First-principles data

Calculations on Ti3SSe3Te2 (P3m1) with r2SCAN-L (remark: doubtful: it includes the strain energy of another functional's geometry) yield a formation enthalpy of -1.1 eV per atom. With DFT-LDA, we obtain for RbOsOBr4 (C2/m) (remark: doubtful: it includes the strain energy of another functional's geometry) a formation enthalpy of -1.2 eV per atom. Calculations on Ni3Cu3Ga2 (Pmmm) with r2SCAN+rVV10 yield a formation enthalpy of -0.2 eV per atom. Calculations on YHg2Al2 (I4/mmm) with r2SCAN meta-GGA yield a formation enthalpy of -0.3 eV per atom. Calculations on Zr2InB (R-3m) with MACE-MPA-0 (machine-learned potential) yield a formation enthalpy of -0.5 eV per atom. Calculations on NaCaLaBr6 (P3) with r2SCAN meta-GGA yield a formation enthalpy of -2.3 eV per atom. Calculations on TiRhPdGa (F-43m) with OFR2 yield a formation enthalpy of -0.7 eV per atom. With AM05, we obtain for Y2ZnIn (Fm-3m) (remark: doubtful: it includes the strain energy of another functional's geometry) a formation enthalpy of -0.4 eV per atom. With r2SCAN meta-GGA, we obtain for Pd5NiGe4 (Pm) (remark: doubtful: it includes the strain energy of another functional's geometry) a formation enthalpy of -0.4 eV per atom. Calculations on Mg4Pd3Cu (Cmcm) with optPBE-vdW (remark: doubtful: it includes the strain energy of another functional's geometry) yield a formation enthalpy of -0.6 eV per atom. With r2SCAN meta-GGA, we obtain for CdZnSi2O6 (P3m1) a formation enthalpy of -1.8 eV per atom. Calculations on Sc3CP (Cmcm) with GGA-PBEsol yield a formation enthalpy of -1.0 eV per atom. With r2SCAN meta-GGA, we obtain for BaMg2LaMn (P4/mmm) (remark: doubtful) a formation enthalpy of 0.1 eV per atom. With r2SCAN meta-GGA, we obtain for VTaCoSi2 (I-4m2) (remark: doubtful) a formation enthalpy of 0.0 eV per atom. With vdW-DF, we obtain for MoCu3RuNi3 (Aem2) (remark: doubtful: it includes the strain energy of another functional's geometry) a formation enthalpy of 0.2 eV per atom. With HSE06 hybrid DFT, we obtain for YCuF6 (R-3) (remark: doubtful: it relaxed to a cell whose proportions differ from the given one's by over 8%) a formation enthalpy of -2.9 eV per atom. With MS0, we obtain for Zr3Ni2Cu (P4/mmm) (remark: doubtful: it includes the strain energy of another functional's geometry) a formation enthalpy of -0.3 eV per atom. Calculations on Mg2Al (C2/c) with SevenNet-l3i5 (machine-learned potential) yield a formation enthalpy of 0.0 eV per atom. Calculations on Y6Bi5S (C2/m) with GGA-PBEsol yield a formation enthalpy of -1.1 eV per atom. Calculations on VTi2Si3C6 (P3m1) with r2SCAN+rVV10 (remark: doubtful: it includes the strain energy of another functional's geometry) yield a formation enthalpy of -0.1 eV per atom. Calculations on BaAs3 (P21/c) with GGA-PBEsol yield a formation enthalpy of -0.6 eV per atom. With r2SCAN meta-GGA, we obtain for K2FeSe2 (Ibam) a formation enthalpy of -1.1 eV per atom. Calculations on Co2Pt2PdNi (P4mm) with DFT-LDA yield a formation enthalpy of 0.0 eV per atom. With r2SCAN meta-GGA, we obtain for VMoSi3C5 (P3m1) a formation enthalpy of -0.1 eV per atom. With PET-OMat-S (machine-learned potential), we obtain for Mg2PbSnSe4 (P2/m) a formation enthalpy of -0.8 eV per atom. Calculations on SrWF6 (Fm-3m) (started as I4/m) with BEEF-vdW yield a formation enthalpy of -3.0 eV per atom. With TM, we obtain for Hf3NbC2Si2 (P3m1) (remark: doubtful: it includes the strain energy of another functional's geometry) a formation enthalpy of -0.8 eV per atom. Calculations on Cu7In (Fm-3m) with MS1 yield a formation enthalpy of 0.0 eV per atom. With DFT-LDA, we obtain for SnHgSe2 (P4/mmm) (remark: doubtful: it includes the strain energy of another functional's geometry) a formation enthalpy of -0.3 eV per atom. Calculations on CoNi4Au3 (Cmmm) with HSE06 hybrid DFT (remark: doubtful: the cell isn't fully relaxed) yield a formation enthalpy of -0.1 eV per atom. With HSE06+D3(BJ), we obtain for W3NbS6Te2 (Imm2) a formation enthalpy of -0.9 eV per atom. Calculations on Ti3Mo5 (P4/mmm) with optB88-vdW (remark: doubtful: it includes the strain energy of another functional's geometry) yield a formation enthalpy of -0.2 eV per atom.